Computed values

formula	symmetry	system	functional	remark	result
Al8P3As5	Pm, No. 6	neutral v_As defect (site 2 of 5), 32 atoms/cell	HSE06 hybrid DFT	-	calculated electronic gap between occupied and empty levels 0.000 eV
4H-Ge	P63/mmc	Ga substituting for Ge (site 2 of 2), under -3% of biaxial strain in the (0001) plane, 3.12% Ga	PBE+D3	-	calculated electronic gap between occupied and empty levels 0.000 eV
SiGe	P1, No. 1	neutral v_Si defect (site 4 of 4), 32 atoms/cell	DFT (PBE)	doubtful: the moment doesn't fit the electron count, so bands are partly filled on this k-mesh	calculated electronic gap between occupied and empty levels 0.000 eV
orthorhombic yttrium nickelate	-	neutral v_Y defect, 40 atoms/cell	r2SCAN meta-GGA	-	calculated electronic gap between occupied and empty levels 0.000 eV
K2Be2AsP	P-6m2, No. 187	neutral Be_As defect, 24 atoms/cell	HSE06 hybrid DFT	doubtful: the moment doesn't fit the electron count, so bands are partly filled on this k-mesh	calculated electronic gap between occupied and empty levels 0.000 eV; net spin magnetization integrated over the cell 1.5 μB; maximum local spin moment 0.213 μB
SnGeSSe3	P3m1, No. 156	Bi_Sn defect, doped at 1 in 4, biaxially strained by -1.6% in the (0001) plane	r2SCAN meta-GGA	-	calculated electronic gap between occupied and empty levels 0.000 eV
SnGeSb4Se8	-	As substituting for Se (site 4 of 8) in a sheet, 12.5% As	DFT (PBE)	-	calculated electronic gap between occupied and empty levels 0.000 eV
In7GaAs8 (indium gallium arsenide)	Pmm2, No. 25	-	DFT (PBEsol)	-	calculated electronic gap between occupied and empty levels 0.000 eV
Mo4S3Se2Te3	P3m1, No. 156	Sb_Te defect (site 2 of 3), 1 of 9 replaced	PBE+D3(BJ)	-	calculated electronic gap between occupied and empty levels 0.000 eV
Hf2ZrTiO8 (hafnium zirconium titanium oxide)	I-4, No. 82	neutral H_i defect, 24 atoms/cell	HSE06 hybrid DFT	-	calculated electronic gap between occupied and empty levels 0.817 eV
SnGe7Si4	Cm, No. 8	P_Si defect (site 4 of 4), x_P = 8.33%	DFT-LDA	-	calculated electronic gap between occupied and empty levels 0.000 eV
Cd2Be2S3Te	P3m1, No. 156	-	DFT (PBE)	-	calculated electronic gap between occupied and empty levels 0.000 eV
SnSiGe2	P-4m2, No. 115	neutral Sn_Ge defect, 32 atoms/cell	DFT (PBEsol)	-	calculated electronic gap between occupied and empty levels 0.000 eV
CsRbSnBr6 (cesium rubidium tin bromide)	F-43m, No. 216	neutral Rb_Cs defect, 36 atoms/cell	HSE06@PBE	-	calculated electronic gap between occupied and empty levels 2.294 eV
Pb3Se2Te	P-3m1, No. 164	Bi_Te defect, in-plane biaxial strain of -1.5%, (0001) orientation (pseudocubic {111}), 1-in-4 substitution	DFT (PBE)	-	calculated electronic gap between occupied and empty levels 0.000 eV
marcasite-type ruthenium diantimonide	Pnnm, No. 58	-	r2SCAN meta-GGA	-	calculated electronic gap between occupied and empty levels 0.146 eV
Cu2ZnSnS4 (copper zinc tin sulphide)	I-4, No. 82	Ga_Zn defect, 1 of 4 replaced	DFT (PBEsol)	-	calculated electronic gap between occupied and empty levels 0.000 eV
CuCrS2 (copper chromium disulfide)	R3m, No. 160	neutral v_Cu defect, 28 atoms/cell	DFT-LDA	-	calculated electronic gap between occupied and empty levels 0.000 eV
BaB6 (barium boride)	Pm-3m, No. 221	Cs_Ba defect, 1 of 4 replaced	HSE06 hybrid DFT	-	calculated electronic gap between occupied and empty levels 0.000 eV
Ge4STe3	Pm, No. 6	neutral Te_Ge defect (site 4 of 4), 32 atoms/cell	r2SCAN meta-GGA	-	calculated electronic gap between occupied and empty levels 0.000 eV
In2PAs	P3m1	neutral P vacancy, 36-atom cell	HSEsol	doubtful: the step to a band edge, which was taken from another method's bands, may not hold here	calculated electronic gap between occupied and empty levels 0.000 eV
CO2 (carbon dioxide)	Ima2, No. 46	P_O defect (site 2 of 3), x_P = 6.25%	HSE06@PBE	-	calculated electronic gap between occupied and empty levels 2.625 eV; net spin magnetization integrated over the cell 1 μB; maximum local spin moment 0.355 μB
In4Te2SeS	P3m1	-	DFT-LDA	-	calculated electronic gap between occupied and empty levels 0.087 eV
SnSi3Ge4	Cm, No. 8	neutral v_Ge defect (site 6 of 8), 48 atoms/cell	vdW-DF-cx	doubtful: the moment doesn't fit the electron count, so bands are partly filled on this k-mesh	calculated electronic gap between occupied and empty levels 0.000 eV